Simulation summary

r2SCAN with HSE06 band edges predicts that Al on La's site in cubic La2O3 (space group Ia-3) (on the 24d site with 6 O neighbours at a mean 2.45 Å, in the growth that favours it most, with chemical potentials relative to the elements of -7.23 eV for Al and -7.53 eV for La) (remark: not checked against measurements) has an E$_f$(q = +2, E$_F$ = E$_{VBM}$) of 0.49 eV, an E$_f$(q = +1, E$_F$ = E$_{VBM}$) of 1.81 eV, an E$_f$(q = 0, E$_F$ = E$_{VBM}$) of 2.67 eV, an E$_f$(q = -1, E$_F$ = E$_{VBM}$) of 7.21 eV, an E$_f$(q = -2, E$_F$ = E$_{VBM}$) of 12.02 eV and a defect formation energy at mid-gap of 2.67 eV.
HSE06 (partly with r2SCAN force constants) + T-matrix gives Fe$_{\mathrm{i}}$ in diamond-cubic Ge (space group Fd-3m, #227) (charge +1, 3 unpaired electrons) (remark: not checked against measurements; leaves out scattering by the defect's spin or reorientation; rough, as its electronic state depends on the k-points; rough, as an atom is too loosely held to be harmonic) a lowest-lying phonon scattering resonance frequency, phase-shift derived, sharp or broad of 1.3 THz.
DFT (r2SCAN) gives an O atom (bonded to 4 Zn; 2.65 Å from the defect) at interstitial H (charge +1; as a hydroxyl; nearest metals Zn at 2.4 Å, Zn at 2.5 Å, Zn at 2.5 Å, Zn at 2.6 Å and Zn at 2.8 Å) in non-crystalline Ga-Zn oxide of metal composition Ga:Zn = 1:5 (remark: not checked against measurements; a learned potential made the glass; includes a lasting rearrangement of the glass; without the cell's charged background, about 0.2 eV higher per unit of positive charge; with the core hole its sign may differ) an initial-state ΔBE(O 1s) vs. the O mean in the defect-free film of 0.11 eV and an O 1s BE shift (initial state only, same atom, defective minus pristine) of 0.25 eV.
DFT (r2SCAN) predicts that the V_Ni–Br complex in Ni$_3$Al (space group Pm-3m, #221) (Br next to 8 Ni and 4 Al) (remark: run without spin, though r2SCAN would give the crystal moments) has a nearest Br–Ni separation of 2.51 angstrom, a nearest Br–Al separation of 2.71 angstrom and a d(Br–V_Ni) with the vacancy at the nearest ideal Ni site of 0.00 angstrom.
DFT (r2SCAN) gives an In atom (bonded to 6 O; to 5 O without the defect; 3.66 Å from the defect) at an O vacancy (charge +2; the missing O was bonded to 3 Ga; nearest metals Ga at 1.8 Å, Ga at 1.9 Å, Ga at 3.3 Å, Ga at 3.5 Å and Ga at 3.6 Å) in non-crystalline In-Ga oxide of metal composition In:Ga = 1:5 (remark: not checked against measurements; a learned potential made the glass; includes a lasting rearrangement of the glass; without the cell's charged background, about 0.2 eV higher per unit of positive charge; with the core hole its sign may differ) an initial-state ΔBE(In 1s) vs. the In mean in the defect-free film of -0.03 eV and an In 1s BE shift (initial state only, same atom, defective minus pristine) of -0.22 eV.
B2GP-PLYP-D3(BJ)//ωB97X-D3(BJ) gives the gas-phase dissociative electron attachment e⁻ + Te(NEt2)(OH) → Te(OH) + NEt2⁻ (remark: not checked against measurements) a thermochemical reaction threshold ΔE(0 K) of 1.33 eV.
HSE06-D3(BJ)//r2SCAN+rVV10 predicts that the etch step (*O)SiF(CH3)2 + HF(g) + NH3(g) → *OH + NH3(g) + SiF2(CH3)2(g) (HF breaking the last Si-O back bond, with NH3 as the proton's relay) on α-cristobalite SiO$_2$(101) slab terminated by 4.9 single Si–OH groups per nm² of surface (1.63 nm² cell) (remark: r2SCAN+rVV10 missed its lab check on barriers; a barrierless path may exist; a higher saddle may lie on the way; a proton is already shared or passed in the adsorbed state) has an activation energy from the adsorbed state of 1.03 eV and an effective barrier (largest energy rise from an earlier to a later state along the pathway, including desorption) of 1.81 eV.
r2SCAN ΔSCF on r2SCAN+rVV10 geometries gives a Cl atom (in ClH2Si; bonded to Si) of reacted SiH2Cl2 (split into ClFH2Si (with F from the slab, with no bond to the surface) and Cl (on Al)) on AlN(10-10), with one F on each top Al and one H on each top N (coverage 1.08 per nm²) (remark: its lab check passed, but had no case like this; other products may be lower) a BE(Cl 2p3/2) relative to E$_{vac}$ of the surface prior to adsorption (single-line experimental calibration) of 206.29 eV.
optB88-vdW on rev-vdW-DF2 geometries predicts that an ordered monolayer of the carboxylic acid C7HF5O2 (R-COOH → RCOO* + ½ H2, R = pentafluorophenyl) on clean Ir(111) (3.93 molecules per nm², 2 per cell) (remark: this kind of calculation missed its lab check; such changes were mostly too negative; noisy by about 0.05 eV) has a work function shift ΔΦ on coating of -0.36 eV.
r2SCAN on HSE06 geometries predicts that Cu on Zn's site next to Na on Zn's site in wurtzite ZnO (space group P63mc) (charge -1, spin 1/2, about Cs symmetry, nucleus: O with 3 Zn at 1.96 to 1.98 Å and 1 Cu at 1.99 Å, 1.99 Å from the atom with the most spin) has a quadrupolar coupling constant χ of oxygen-17 of -0.85 MHz and a Voronoi spin population of the atom of 0.035 electrons.
binary-encounter-Bethe (BEB) theory on G0W0 levels//ωB97X-D3(BJ) gives gaseous BMe3(NH3) (name: amminetrimethylboron) (remark: not checked against measurements) an electron energy at the peak of the ionisation cross section of 70 eV.
DFT (r2SCAN) predicts that C at an interstitial site near the interface between (0001)-oriented 4H-SiC and its Al$_2$O$_3$ overlayer (0.7 Å into the amorphous Al2O3 from interface 1, the Si face, (0001), of 4H-SiC against Al2O3, bonded to 1 C + 3 Si at charge +2, bonded to 4 Si at charge -2, Fermi level at the VBM of 4H-SiC, against graphite) (remark: one site in one model; includes a wider rearrangement of the stack; its depth differs with its charge; not checked against measurements) has a formation energy of the defect with charge q = +2 of 1.88 eV and a formation energy of the defect with charge q = +1 of 4.16 eV.
DFT (r2SCAN) predicts that an O atom (bonded to 2 In and 1 Ga; 3.71 Å from the defect) at interstitial H (charge +1; as a hydroxyl; nearest metals In at 2.6 Å, Ga at 2.6 Å, In at 2.7 Å, In at 2.8 Å and In at 3.5 Å) in non-crystalline In-Ga oxide of metal composition In:Ga = 2:1 (remark: not checked against measurements; a learned potential made the glass; without the cell's charged background, about 0.2 eV higher per unit of positive charge; with the core hole its sign may differ) has an initial-state ΔBE(O 1s) vs. the O mean in the defect-free film of -0.26 eV and an O 1s BE shift (initial state only, same atom, defective minus pristine) of 0.22 eV.
transition-state theory on rev-vdW-DF2//r2SCAN+rVV10 gives the reaction O-H* + MgCp2 → O-Mg(C5H5)* + CpH (first ligand exchange) on hydroxylated HfO$_2$ (monoclinic) (001), 7.6 bridging OH/nm^2 (1.06 nm² cell) (remark: r2SCAN+rVV10 missed its lab check on barriers; a higher saddle may lie on the way) a common logarithm of the rate constant in s⁻¹ for the adsorbed reactant to cross the barrier at 100 °C of 10.8, a common logarithm of the rate constant in s⁻¹ for the adsorbed reactant to cross the barrier at 200 °C of 11.1, a common logarithm of the rate constant in s⁻¹ for the adsorbed reactant to cross the barrier at 300 °C of 11.4 and a common logarithm of the rate constant in s⁻¹ for the adsorbed reactant to cross the barrier at 400 °C of 11.5.
hybrid DFT (HSE06) gives Hf$_{\mathrm{C}}$ in C (space group Fd-3m, #227) (charge -1, spin 1/2, about D2d symmetry, nucleus: Hf with 12 C at 1.92 to 2.60 Å, part of the defect and with the most spin) a Voronoi spin population of the atom of 0.409 electrons, a net s-electron spin within the atom's projector augmented-wave sphere of 0.003 electrons, a PAW-sphere p spin population of the atom of 0.001 electrons and a d contribution to the site's PAW-sphere spin magnetisation of 0.428 electrons.
harmonic transition-state theory on optB88-vdW//rev-vdW-DF2 gives the reaction Zn(C2H5)2* → Zn(C2H5)* + C2H5* on Rh(111) precovered with 5.0 C2H5 per nm² (1.01 nm² cell) (remark: the same calculation in rev-vdW-DF2 missed its lab check on clean surfaces' barriers; the saddle has no imaginary mode on a rigid slab; getting through the layer probably has a higher barrier; the saddle is mainly another motion than the bond's breaking; may be too fast, as any rise to the separated fragments isn't counted) a log10 of the reactive sticking coefficient at 300 °C, neglecting site blocking by the layer of -2.1.
B3LYP-D4/C-PCM with no outer waters gives aqueous-phase [Ta(C$_6$H$_{12}$NO$_3$)(OH)$_2$] (distorted octahedral, singlet, ligand bound by 3 alcohol O and 1 amine N; ligand, in any protonation state: triethanolamine) a shortest bond length from Ta to the ligand's alcohol O of 1.949 Å, a longest bond length from Ta to the ligand's alcohol O of 1.995 Å, a tantalum–amine nitrogen bond length of 2.384 angstrom, a shortest tantalum–hydroxide bond length of 1.943 angstrom and a greatest tantalum–oxygen distance to coordinated OH⁻ of 1.991 angstrom.
r2SCAN+rVV10 predicts that a bilayer of PtSSe (S-Pt-Se from the bottom) in AbC CaB stacking (sites lettered from the bottom, anions in capitals) (remark: not checked against measurements) has a relative stacking energy (AbC AbC taken as zero) of 103.57 meV per unit cell, a vdW gap d$_{vdW}$ (atomic plane to atomic plane) of 3.749 angstrom and a potential step (top vacuum minus bottom vacuum) of 1367.3 mV.
harmonic transition-state theory on rev-vdW-DF2 gives *Mo(CH$_2$CHCH$_2$)$_4$ → *Mo(CH$_2$CHCH$_2$)$_3$(CH$_2$CHCH) + *H on NH*-precovered Mo(110), 9.1 NH* nm⁻² (1.75 nm² cell) (remark: this method missed its lab check on clean surfaces' barriers; the layer has a lower arrangement that the search missed; the layer rearranges into a higher form than its reference, and a lower one may exist; a lower path may have been missed; any barrier to entering the layer is left out; may be too fast, as any rise to the separated fragments isn't counted) a log10 of the reactive sticking coefficient at 300 °C, neglecting site blocking by the layer of 0.0.
LAK on r2SCAN geometries predicts that an O atom (neighbours Ga at 1.84 Å (which has 4 O), Ga at 1.85 Å (3 O), Zn at 1.97 Å (4 O); 3.04 Å from the defect) at an O vacancy with one H 4.3 Å away (charge 0; as H on metal; the missing O was bonded to 3 Ga; the metals nearest to the vacant site are Ga at 1.7 Å, Zn at 2.0 Å, In at 2.1 Å, Ga at 3.1 Å and Zn at 3.4 Å) in a-In–Ga–Zn–O with cation ratio In:Ga:Zn = 1:4:1 (remark: a learned potential made the glass; this form is never the stable one in HSE06) has a s-channel spin population in the atom's projector augmented-wave sphere of 0.006 electrons and an atomic p spin population (PAW sphere) of 0.078 electrons.
hybrid DFT (HSE06) gives In on Ga's site next to a vacancy of Ga in wurtzite GaN (space group P63mc) (charge -1, spin 1, about Cs symmetry, nucleus: Ga with 4 N at 1.85 to 1.98 Å, 3.3 Å from the atom with the most spin, mean of 2 alike) (remark: the isotropic part lacks core polarization) a principal value of A(⁶⁹Ga) closest to zero of -6.47 MHz, a ⁶⁹Ga principal hyperfine coupling constant (second largest in magnitude) of -7.16 MHz and a ⁶⁹Ga A-tensor eigenvalue of largest magnitude of -7.76 MHz.
r2SCAN+rVV10 predicts that 1T-HfS$_2$ monolayer, free-standing, with adjacent upper-face and lower-face S vacancies at minimum separation and one Hf atom (at its deepest site) (remark: a site away from the opening is lower) has an out-of-plane distance from the center plane of the sheet of 0.00 angstrom, a Q$_B$(Hf) of 1.53 e, a Hirshfeld-partitioned spin magnetization on Hf of 0.02 μ_B, a N↑ − N↓ of 0.0 μ_B, a closest Hf–S distance of 2.43 angstrom and a shortest Hf-Hf separation of 3.06 angstrom.
PBEsol on r2SCAN geometries gives V substituting for Ir in amorphous Ir$_{45}$Ta$_{55}$ (mean over sites) (remark: the same calculation in r2SCAN missed its lab check; a learned potential made the glass; some hops end in hardly any well; only 2 sites gave a value; sites were chosen for an easy hop of the host's atom) a vacancy-assisted diffusion activation energy measured from the Ir self-diffusion value (difference of migration barriers, less the binding to the vacancy) of 0.15 eV.
r2SCAN+rVV10 predicts that indium-doped GaN, hexagonal BN-like polymorph with planarity enforced, 8.33% cation-site doping (clamped to the wurtzite phase's (0001) plane at -1% biaxial strain, one quasi-random Ga44In4N48 cell) has an effective number of nearest neighbors of Ga of 3.1, a mean bond length at Ga sites of 1.830 angstrom, an effective number of nearest neighbors of In of 3.6, a mean bond length at In sites of 2.055 angstrom, an effective number of nearest neighbors of N of 3.0 and a mean bond length at N sites of 1.836 angstrom.
r2SCAN with a full core hole gives an O atom (neighbours Ga at 1.84 Å (which has 4 O), Zn at 1.96 Å (4 O), In at 2.16 Å (5 O), Zn at 2.18 Å (5 O)) in reduced-density amorphous InGaZnO$_4$ (ρ = 5.53 g cm⁻³) (defect-free, quenched sample 6, 1 eV broadening, energy scale calibrated to ZnO's measured peak) (remark: such values missed their lab check; a learned potential made the glass) an O K-edge absorption onset at a cross section of 0.25 Mb of 532.48 eV, an O K-edge XAS intensity-weighted average energy (IWAE, 528–548 eV) of 538.63 eV, a X-ray absorption peak energy E$_p$ (O K edge, 1st of 2 peaks) of 535.5 eV and an O K-edge XAS peak position (peak 2 of 2) of 543.3 eV.
rev-vdW-DF2 gives Ta at one Si site 0.3 Å deep in the Si-terminated C49-TiSi$_2$(021) slab (axes a < c < b) (remark: this method missed its lab check on pure metals; the real surface would probably be partly covered by its own adatoms) an energy to replace one silicon atom with tantalum using the elemental solids as reservoirs of 2.02 eV and a segregation energy relative to the equivalent site 5.1 Å below the surface (negative if this site is favored) of -0.23 eV.
DD-PBE0 on r2SCAN geometries gives interstitial Y in amorphous Ta$_3$N$_5$ (charge +3, Fermi level at mid-gap, mean over cells' lowest sites) (remark: not checked against measurements; a learned potential made the glass) a solution energy relative to an isolated Y atom of -10.15 eV.
PBEsol on HSE06 geometries gives the (Y$_{\mathrm{Al}}$–Mg$_{\mathrm{Al}}$) defect complex in α-Al$_2$O$_3$ (space group R-3c, #167) (charge +2, spin 3/2, about C1 symmetry, nucleus: O with 4 Al at 1.88 to 2.06 Å, 2.43 Å from the atom with the most spin) an isotropic ¹⁷O hyperfine constant A$_{iso}$ of -5.11 MHz, a ¹⁷O dipolar hyperfine coupling T (A∥ = a$_{iso}$ + 2T) of -11.0 MHz, a quadrupolar coupling constant χ of oxygen-17 of -1.72 MHz and a Voronoi spin population of the atom of 0.205 electrons.
hybrid DFT (HSE06) predicts that N_O point defect close to the interface of amorphous HfO$_2$ on amorphous In$_3$GaZn$_2$O$_8$ (0.5 Å into the amorphous In3GaZn2O8 from interface 1, at a site bonded to 1 Ga + 1 Hf + 1 Zn) (remark: one site in one model; the glass itself may hold the carrier; includes a wider rearrangement of the stack; not converged with the cell's size; this method missed its lab check) has a Fermi level above the amorphous In$_3$GaZn$_2$O$_8$ VBM at which charge states +5 and 0 have equal formation energy of 1.59 eV, a trap depth below the conduction band of amorphous In$_3$GaZn$_2$O$_8$, +5/0 transition of 0.67 eV, a Fermi level above the amorphous HfO$_2$ VBM at which charge states +5 and 0 have equal formation energy of 1.99 eV and a trap depth below the conduction band of amorphous HfO$_2$, +5/0 transition of 3.57 eV.
r2SCAN molecular dynamics predicts that the recoil ejection of Ni from the surface of clean Ni(110) (kick along the outward normal to the Ni atom, which has 7 Ni-Ni bonds to the surface and is outermost, 0.68 nm² cell at 0 K, one trajectory after a recoil of 5.728 eV) has a highest force resisting the escape of Ni from the surface of 2.30 eV/Å, a vertical rise Δz of Ni at maximum force of 0.93 angstrom, a polar ejection angle θ as the Ni clears the surface of 1 °, an E$_{kin}$,∥(Ni) on clearing the surface of 0.00 eV, a substrate kinetic energy as the nickel atom escapes from the surface of 0.21 eV and a largest slab-atom displacement at the moment the ejected Ni comes clear of 0.20 angstrom.
DFT (PBEsol) predicts that substitutional Zn at the Σ5(210)[001] symmetric tilt grain boundary in fcc Cu (one Zn atom per 0.14 nm² of boundary, pulled along its normal at 0 K with the lateral lattice held, 30-site bicrystal 3.6 Å across at its narrowest with boundaries 12 Å apart, strain counted from the clean bicrystal's length, tension positive) (remark: not fully relaxed) has a tensile stress at 21% strain of 13.2 GPa.
rev-vdW-DF2 predicts that HCO adsorbed on Ru(0001) precovered with 2.9 tmm per nm² (1.02 nm² cell, tmm: trimethylenemethane) (remark: an adsorbed state may be short-lived) has a net charge of the adsorbed species by Bader analysis of -0.65 e, a work function shift upon adsorption of 0.14 eV and a wavenumber of the stiffest harmonic adsorbate mode of 2780 cm-1.